DFT results

Compound & Space group & Functional & Result \\
\hline
La$_4$NSe$_2$S & P2/m & r2SCAN+rVV10 & interband ε2 (0.5 eV) 39; interband ε2 (0.75 eV) 41; interband ε2 (1 eV) 22; interband ε2 (1.25 eV) 12; interband ε2 (1.5 eV) 6.0; interband ε2 (2 eV) 2.0 \\
VRuIr$_2$ & P4/mmm & r²SCAN & mean Bader basin volume (V) 8.6 Å³; mean Bader basin volume (Ru) 13.8 Å³; mean Bader basin volume (Ir) 16.2 Å³ \\
Na$_2$Ca$_3$PbO$_6$ & C2/m & r²SCAN & calculated band gap 2.22 eV \\
C8H7FO3 & C2 & r2SCAN+rVV10 & bulk over shear modulus 2.84; longitudinal sound speed 3.99 km/s; transverse sound speed 1.95 km/s; mean sound speed 2.19 km/s; Debye temperature 309 K; minimum lattice thermal conductivity 0.98 W/(m K) \\
ScHfW4 & F-43m & r²SCAN & nearest neighbours (W–W) 2.68 Å; nearest neighbours (Hf–W) 3.15 Å; nearest neighbours (Sc–W) 3.15 Å \\
bøgvadite (Na$_2$Ba$_2$SrAl$_4$F$_{20}$) & - & r²SCAN & mean electron effective mass 0.59 electron masses \\
Cs$_2$CeAsS$_3$Cl$_2$ & Pnma & r2SCAN+rVV10 shifted to the HSE06 gap & refractive index at 589 nm (along a) 1.94; refractive index at 589 nm (along b) 2.05; refractive index at 589 nm (along c) 1.97 \\
PrNi2As2 & P4/nmm & r²SCAN & absorption of a small sphere in water (400 to 700 nm) 17 μm²/μm³; absorption of a small sphere in water (700 to 1350 nm) 7.0 μm²/μm³ \\